DFT results

A surface O atom (bonded to 2 Hf, and to Mo of the adsorbate; 0.1 Å above the adsorbate-free surface's top heavy atom) beside reacted MoF6 (split into F5Mo (on Hf and O) and F (on Hf)) on fluorinated monoclinic HfO2(001), with 7.6 bridging F per nm² (coverage 0.95 per nm²) was studied in r2SCAN on r2SCAN+rVV10 geometries (remark: one of several forms of this termination; the surface is metastable, as it has a lower form; other products may be lower), where its Bader charge on O in the ground state equals -1.07 e and its final-state partial charge on O from Bader analysis, including the charge of the core hole equals -0.70 e. Within HSE06 on r2SCAN geometries, an O atom (of a hydroxyl; neighbours Zn at 2.03 Å (which has 4 O), In at 2.08 Å (5 O); H at 0.973 Å; 0.97 Å from the defect) at an O vacancy holding two H (charge +2; as one H on metal and a hydroxyl; the missing O was bonded to 2 In and 1 Zn; nearest metals In at 1.8 Å, Zn at 2.5 Å, Zn at 2.7 Å, In at 2.8 Å and Zn at 3.2 Å) in In-Ga-Zn oxide (amorphous, 2:1:2 metal atomic ratio) (remark: such values missed their lab check; a learned potential made the glass; the structure isn't a minimum in HSE06; includes a lasting rearrangement of the glass; the sign means little, as η is near 1) is found to have a ¹⁷O quadrupolar coupling constant C_Q of 6.57 MHz and an asymmetry η_Q of the quadrupole coupling tensor of 0.85. Within HSE06, the Li(Mg)-Ga(Mg) complex in B1 magnesium monoxide (charge -1, spin 1/2, about C2v symmetry, nucleus: Mg with 6 O at 2.07 to 2.14 Å, 4.09 Å from the atom with the most spin, mean of 2 alike) (remark: this charge is never the stable one) is found to have a C_Q(²⁵Mg) of -0.93 MHz, a N↑ − N↓ in the atom's Voronoi cell of 0.009 electrons, an atomic s spin population ρ_s (PAW sphere) of 0.003 electrons, a p contribution to the site's PAW-sphere spin magnetisation of 0.001 electrons and a N_d↑ − N_d↓ in the atom's PAW sphere of 0.001 electrons. Ge(GeH3)3-GeH3 as a germanium cluster model, Ge-Ge bond oxidized by CH3CO3H(aq) with HF(aq) (3 more explicit waters, c(etchant) = 1 mol/L, etchant preassembled, oxidation in one step) was studied in B3LYP-D4/C-PCM (remark: this method missed its lab check; B3LYP-D4 and ωB97M-V disagree, so the saddle may be misplaced; ωB97M-V's barriers for Ge and SiGe are far above those from measured etch rates), where its G(top) − G(bottom) at 25 °C for the two points that set the ωB97M-V barrier equals 115.3 kJ mol⁻¹. The removal of one surface atom as CCl(g) on diamond(111), with one H on each top C atom, after adsorbing 1.1 HCl per nm² (in-plane supercell area: 0.88 nm2) was studied in rev-vdW-DF2//r2SCAN+rVV10 (remark: not checked against measurements; a rebuilt layer, which a real surface needn't reach; an upper bound), where its removal energy of the most easily removed site found, with surface species providing any ligands equals 10.01 eV. Within r2SCAN, a single Br atom inserted into amorphous WSi2 (in one cell, at the highest saddle of the easiest endless path, with nearby atoms Si 2.40, W 2.48, Si 2.50, Si 2.57, Si 2.72 Å away) (remark: a learned potential made the glass; no mode is imaginary here, as the unstable one also moves the host) is found to have an ω_min of the three Br vibrational modes in the frozen-host approximation of 123 cm⁻¹, a second-highest of the three vibrational frequencies of Br in the frozen host of 181 cm⁻¹ and an ω_max of the three Br vibrational modes in the frozen-host approximation of 232 cm⁻¹. Within r2SCAN, an O vacancy near the interface of orthorhombic HfO2(100) on amorphous SiO2 (5.8 Å into the orthorhombic HfO2 from interface 1, total charge 0, reaction: among the atoms of the O vacancy + H2, a step that breaks Hf-H and forms Hf-H and Hf-H) (remark: one path at one site in one model; a more direct path may be much lower; a doubtful saddle; no saddle lies above both ends; not checked against measurements) is found to have a back-reaction barrier, E_b,rev of 0.86 eV. Within PBEsol ΔSCF on r2SCAN+rVV10 geometries, a surface P atom (bonded to 3 In, and to F of the adsorbate; 0.5 Å below the adsorbate-free surface's top heavy atom) beside reacted SF6 (split into F3S (with no bond to the surface), 2 × F (on In) and F (on P)) on bare InP (110) substrate (at a coverage of 0.68/nm²) (remark: its lab check passed, but had no case like this; other products may be lower) is found to have a P 2p3/2 core-level binding energy (CLBE, from the surface's pre-adsorption vacuum level, aligned to one measured peak) of 135.22 eV and a P 2p3/2 BE shift from the substrate signal of 1.71 eV. C_S + C_S (top–bottom nearest neighbors) in MoS2 (2H, free-standing monolayer) was studied in dielectric-dependent range-separated hybrid r2SCAN, where its most positive thermodynamically stable charge equals 1 e and its lower end of the range of stable charges equals -2 e. Within transition-state theory with Eckart tunneling on ωB97M-V//ωB97X-D3(BJ), the gas-phase addition step Mo((CH3)3CN)2(N(CH3)2)2 + SiH4 → Mo((CH3)3CNH)((CH3)3CN)(N(CH3)2)2(SiH3) (remark: not checked against measurements; may be far slower at low pressure) is found to have a log10 rate constant (cm3 molecule-1 s-1, 100 °C, high-P limit) of -38.9, a log10 rate constant (cm3 molecule-1 s-1, 200 °C, high-P limit) of -33.5, a log10 rate constant (cm3 molecule-1 s-1, 300 °C, high-P limit) of -30.0 and a log10 rate constant (cm3 molecule-1 s-1, 400 °C, high-P limit) of -27.5. Within r2SCAN, migration of the C interstitial in nickel monosilicide (NiSi) [Pnma] (highest saddle point along the three-dimensional migration path, C adjacent to 3 Si and 3 Ni) (remark: rough, from a coarse k-mesh) is found to have a defect relaxation volume of 7.1 Å³. Within r2SCAN+rVV10, the Ir(111)/Pca2_1-Hf0.5Zr0.5O2(111)/Ir(111) junction in short circuit (10 cation layers thick, ordered alloy, fcc Ir strained to match the film, abrupt interfaces, single domain, polarization relative to cubic fluorite) (remark: not checked against measurements) is found to have a polarization along the film normal for the mid-film structure at zero electric field, with respect to cubic fluorite of 33.0 μC cm⁻², an electric displacement at the centre of the film of 33.3 μC cm⁻², an out-of-plane strain ε_33 at the film's midplane (reference: bulk at the same in-plane lattice) of 0.0 % and a mean out-of-plane polar shift between the cation and anion sublattices in the bulk of 0.17 Å. Within transition-state theory on HSE06-D3(BJ)//r2SCAN+rVV10, the reaction Zn(C2H5)2(g) + NH2* → NH(ZnC2H5)* + C2H6(g) (exchange with a surface group; the two bonds swap partners) at a surface Al atom on otherwise clean AlN(10-10) (a neighbouring N bears H, 1.23 nm² cell) (remark: not checked against measurements; a barrierless path may exist; a higher saddle may lie on the way; a lower path may exist; the products lie above the transition state; the saddle covers only a later part of the step) is found to have a log10 of the rate constant of crossing the barrier in s⁻¹ from the start of the path at 1100 °C of 9.1, a log10 of the rate constant of crossing the barrier in s⁻¹ from the start of the path at 1350 °C of 9.7 and a log10 of the rate constant of crossing the barrier in s⁻¹ from the start of the path at 1600 °C of 10.1. Within ωB97M-V//ωB97X-D3(BJ) (ωB97X-V for some structures), the pre-reactive complex for the oxidative addition reaction Ru(C6H6) + PH3 → RuH(C6H6)(PH2) in the gas phase (triplet multiplicity) (remark: not checked against measurements) is found to have an enthalpy minus the summed enthalpies of the isolated reactants, all at 298 K of -138.4 kJ mol⁻¹. Within rev-vdW-DF2, NH3 adsorbed on Ru(0001) precovered with 1.3 hfac per nm² (1.59 nm² cell, hfac: hexafluoroacetylacetonate) is found to have a net charge of the adsorbed species by Bader analysis of 0.20 e, a Δφ on adsorption of -0.28 eV and a top harmonic vibrational frequency of the adsorbed species of 3432 cm⁻¹. Within HSE06 ΔSCF on r2SCAN geometries, an O atom (neighbours Ga at 1.84 Å (which has 4 O), Zn at 1.84 Å (3 O), Ga at 1.87 Å (4 O); 3.2 Å from the defect) at an O vacancy (charge +2; the missing O was bonded to 2 Ga and 1 Zn; nearest metals Ga at 1.8 Å, Zn at 1.9 Å, Ga at 2.7 Å, In at 3.1 Å and Zn at 3.1 Å) in In-Ga-Zn oxide (amorphous, 1:3:6 metal atomic ratio) (remark: not checked against measurements; a learned potential made the glass; without the cell's charged background, about 0.2 eV higher per unit of positive charge) is found to have a XPS chemical shift ΔE_b of the O 1s level relative to its mean in the defect-free film of 0.79 eV. Within DD-r2SCAN, the N(O) defect in hafnium zirconate (HfZrO4) [Pc] (at an O site coordinated by 2 Hf and 2 Zr (mean distance 2.19 Å), magnetic moment 0 μB in charge state +7 and 1 μB in charge state +6, metastable configuration in charge state +6) (remark: it has rearranged away from the named sites; one charge is never the lowest (negative U); an unsure charge correction; a lower structure may be missing; the host also self-traps holes; such values missed their lab check) is found to have a vertical PL energy, valence band hole captured by the defect at q = +6 of 2.88 eV and a vertical hole photoionization energy of the defect in charge state +7 of 5.17 eV. the reaction Rh(CH2CHCHCH2)(Cp)* + O* → Rh(CH2CHCHCH2)* + cyclo[CH(O)CHCHCHCH]* on Rh(100) was studied in harmonic transition-state theory on optB88-vdW//rev-vdW-DF2 (remark: the same calculation in rev-vdW-DF2 missed its lab check on barriers; only an estimate, as no saddle converged), where its base-10 logarithm of the per-site reverse rate constant in s⁻¹ at 300 °C and unit coverages equals 1.0. HfS2 (P-3m1) with Br on 2.08% of the S sites (6.2×10²⁰ cm⁻³) (bulk layered crystal, periodic array of neutral dopants, at the undoped r2SCAN+rVV10 lattice, no spin-orbit coupling) was studied in r2SCAN on r2SCAN+rVV10 geometries (remark: the same calculation in HSE06 missed its lab check), where its optical effective mass of the undoped host in the rigid-band approximation at the same electron concentration equals 0.698 m_0 and its unscreened plasma energy E_p for an equal density of conduction electrons in the frozen band structure of the undoped crystal equals 1.11 eV. A surface O atom (bonded to H and 2 La, and to Hf of the adsorbate; level with the adsorbate-free surface's top heavy atom) beside the adsorbed product of the step O-Hf(NMe2)3* + H2O → O-Hf(NMe2)2(OH)* + HNMe2 (earlier: Hf(NMe2)4 binds at O-H and loses NMe2 as HNMe2) on hydroxylated hexagonal La2O3(0001) with a surface OH concentration of 10.0 × 10¹⁴ cm⁻² (at a coverage of 0.83/nm²) was studied in HSE06 ΔSCF on r2SCAN+rVV10 geometries (remark: its lab check passed, but had no case like this; one of several forms of this termination; the surface is metastable, as it has a lower form; the substrate's O line converged slowly; the product may have lower forms; a little less sure, as it converged slowly), where its O 1s BE shift from the substrate signal equals 2.79 eV. the reaction HCOOH* → CHOH* + O* on Ir(211) precovered with 1.6 hfac per nm² (1.82 nm² cell, hfac: hexafluoroacetylacetonate) was studied in harmonic transition-state theory on r2SCAN+rVV10//rev-vdW-DF2 (remark: the same calculation in rev-vdW-DF2 missed its lab check on clean surfaces' barriers; any barrier to entering the layer is left out), where its log10 of the reactive sticking coefficient at 300 °C, neglecting site blocking by the layer equals 0.0. adsorbed SiH3Cl on Si-terminated Mo3Si(110) carrying 17.7 pre-adsorbed F per nm² (periodic surface cell of 1.35 square nanometres) was studied in r2SCAN+rVV10//rev-vdW-DF2 (remark: the same calculation in rev-vdW-DF2 missed its lab check on clean surfaces; the surface itself rearranges), where its chemisorption or physisorption energy (negative if bound) equals -0.28 eV. Within DD-RSH-CAM, the Cr(B) defect in Al7BN8 [Cm] (chemically ordered alloy) (remark: this method missed its lab check on levels) is found to have a photoluminescence linewidth at room temperature for recombination of a valence-band hole with the defect in charge state -1 of 0.68 eV. A Ga atom (bonded to 4 O; 3.19 Å from the defect) at interstitial H (charge -1; as a hydroxyl; nearest metals Ga at 2.4 Å, Ga at 2.4 Å, Ga at 2.5 Å, In at 2.6 Å and Ga at 2.8 Å) in In-Ga-Zn oxide (amorphous, 1:4:1 metal atomic ratio) was studied in LAK on r2SCAN geometries (remark: such values missed their lab check; a learned potential made the glass; metals trap two of the electrons, and in HSE06 such forms are almost never as stable as charge +1; includes a lasting rearrangement of the glass), where its ⁷¹Ga C_Q equals 19.0 MHz. Sb impurity in nickel monoaluminide (NiAl) [Pm-3m] (chemical potentials bounded by the elemental phases or spontaneous vacancy formation, competing compounds not considered) was studied in PBEsol on r2SCAN geometries (remark: the same calculation in r2SCAN missed its lab check; this route is in doubt), where its Ni-rich equilibrium activation enthalpy of diffusion via V_Al, with its most stable site as the zero of energy equals 2.49 eV and its Q (V_Al mechanism, equilibrium, Al-rich, from the most stable site) equals 3.61 eV. Within rev-vdW-DF2//r2SCAN+rVV10, the ligand transfer F* + AlCl(CH3)2 → Cl* + AlF(CH3)2, which hands Cl to a top Pb atom (originally bonded to 7 F) on PbF2(111) in the β phase (in-plane supercell area: 1.35 nm2) (remark: not checked against measurements) is found to have a ΔE of the deepest bound state found vs. the separated reactants of -2.20 eV. Within harmonic transition-state theory on optB88-vdW//rev-vdW-DF2, the reaction SiH3CH3* → SiH2CH3* + H* on Si-terminated PtSi(011) (axes b < a < c) precovered with 6.3 Cl per nm² (1.58 nm² cell) (remark: the same calculation in rev-vdW-DF2 missed its lab check on clean surfaces' barriers; the surface itself rearranges) is found to have a log10 of the forward rate coefficient in s⁻¹ at 200 °C of 4.0, a log10 of the forward rate coefficient in s⁻¹ at 300 °C of 5.1, a log10 of the forward rate coefficient in s⁻¹ at 400 °C of 5.9, a base-10 logarithm of the per-site reverse rate constant in s⁻¹ at 300 °C and unit coverages of 7.9 and a log10 of the reactive sticking coefficient at 300 °C, neglecting site blocking by the layer of -7.5. Within ωB97M-V//ωB97X-D3(BJ), the gas-phase dissociative ionization e⁻ + Co(CO)2(NO)(PMe3) → Co(CO)2(NO)⁺ + PMe3 + 2 e⁻ (remark: not checked against measurements; far from the other functionals; spin-contaminated) is found to have a thermochemical threshold E_th(0 K) of 8.84 eV. The band of the symmetric Mo-O stretch of O bonded to Mo and W (one mode per cell) at the reacting site after the step MoO2Cl2 → MoO2Cl* + Cl* on bare monoclinic WO3 (001) slab (slab model with a cell area of 1.1 nm²) was studied in r2SCAN+rVV10 (remark: the product may have lower forms), where its average interatomic distance in the bonds that stretch equals 1.739 Å and its longitudinal Cartesian force constant between the bonded atoms equals 38.2 eV/Å². An O atom (bonded to 3 Al at 1.82 to 1.97 Å; 3.2 Å from the defect's centre; 2.3 Å into the amorphous Al2O3 from the interface) at an O vacancy with added Cl (charge +1; 2.1 Å into the amorphous Al2O3 from the interface) in a stack of amorphous Al2O3 on the (001) surface of bixbyite In2O3 was studied in PBEsol ΔSCF on HSE06 geometries (remark: atoms' shifts narrowly missed their lab check; one small model of the interface; includes a wider rearrangement of the stack), where its O 1s core-level shift relative to the same atom in the defect-free structure equals 0.46 eV, its initial-state contribution to the O 1s core-level shift relative to the same atom without the defect equals 0.47 eV and its final-state (screening) contribution to the O 1s binding energy shift relative to the same atom in the defect-free structure equals -0.01 eV. a free-standing (110)-cut membrane of rutile-structured TiO2 (P42/mnm) comprising 6 cationic layers (2×1 cell, bare, doped with 1 N for O and 1 F for O per 38 Å² cell, dopants in the second cation layer) was studied in r2SCAN+rVV10 (remark: not checked against measurements), where its closest N···F contact distance equals 2.54 Å and its average change in bond vectors far from the dopants equals 0.00 Å. Bi diffusion via vacancies in iridium(IV) oxide (IrO2) [P42/mnm] (substituting for Ir, as a complex with a vacant Ir site) was studied in PBEsol on r2SCAN geometries (remark: not checked against measurements), where its E_b(solute–vacancy), with E_b > 0 for attraction equals 0.62 eV.